Calculated properties

Within r2SCAN, Sc₅Pd₂ in C2/c is found to have a shear modulus μ of 16 GPa and an elastic modulus (E) of 44 GPa. CsTlNiF₆ in Imma was studied in r²SCAN+U, where its D_calc equals 5.34 g/cm^3 and its energy relative to competing phases equals 5 meV/atom. VMo₃ in Fm3̄m was studied in phonons alone in r²SCAN, at 300 K, where its electron mean free path λ at 300 K (r2SCAN, with any SOC correction) equals 16.2 nm and its intrinsic (phonon-limited) resistivity ρe-ph at T = 300 K (r²SCAN plus SOC correction, if any) equals 4.89 μΩ·cm. a (401)-oriented Sr₂Ni surface in C2/m was studied in r2SCAN, where its E_surf equals 0.4 J m⁻².